Within DFT (r2SCAN), Zr$_{3}$Mn$_{2}$Pd (P4/mmm, #123) is found to have an abs(C$_{Q}$) for Pd of 55.6 MHz and a highest nuclear quadrupole resonance frequency of palladium of 16.7 MHz. LaMnFeC$_{2}$ (I$\bar{4}$m2, #119) was studied in DFT (r2SCAN), where its abs(C$_{Q}$) for Mn equals 33.1 MHz, its highest nuclear quadrupole resonance frequency of manganese equals 9.92 MHz, its EFG tensor eigenvalue V$_{zz}$ for Fe equals 0.26 ×10²¹ V/m², its asymmetry parameter η of the Fe EFG tensor equals 0.00, its EFG tensor eigenvalue V$_{zz}$ for C equals -0.47 ×10²¹ V/m² and its asymmetry parameter η of the C EFG tensor equals 0.98. Within DFT (r2SCAN), Hf$_{6}$InSb$_{2}$ (P$\bar{6}$2m, #189) is found to have an abs(C$_{Q}$) for Sb of 52.2 MHz and a highest nuclear quadrupole resonance frequency of antimony of 15.7 MHz. Within DFT (r2SCAN), calcium niobium oxynitride (CaNbO$_{2}$N) (Pmc2$_{1}$, #26) is found to have an abs(C$_{Q}$) for N of 1.50 MHz and a highest nuclear quadrupole resonance frequency of nitrogen of 1.23 MHz.